Within HISS, a vacant O site near the amorphous HfO2/monolayer MoS2 interface (a-HfO2 side, 3.0 Å from interface 2, site with 4 Hf nearest neighbors) (remark: one site in one model; one charge is only metastable; the same calculation in HSE06 missed its lab check) is found to have a thermodynamic charge transition level ε(+1/0) relative to the valence band maximum of monolayer MoS2 of 3.02 eV.

an O vacancy near the interface of amorphous Al2O3 on monolayer MoS2 (6.3 Å into the amorphous Al2O3 from interface 2, at a site bonded to 3 Al) was studied in r2SCAN+rVV10 (remark: one site in one model; one charge is only metastable; includes a wider rearrangement of the stack; not converged with the cell's size; a lower structure may be missing; the same calculation in HSE06 missed its lab check), where its thermodynamic charge transition level ε(+2/0) relative to the valence band maximum of monolayer MoS2 equals 2.99 eV.

Within HSE06+D3(BJ), a near-interface V_S–H defect in an a-SiO2/ML MoS2 stack (1.5 Å inside the MoS2 monolayer, measured from interface 1) (remark: one site in one model; this method missed its lab check) is found to have a thermodynamic charge transition level ε(+1/0) relative to the valence band maximum of monolayer MoS2 of 0.61 eV and a thermodynamic charge transition level ε(0/-1) relative to the valence band maximum of monolayer MoS2 of 1.39 eV.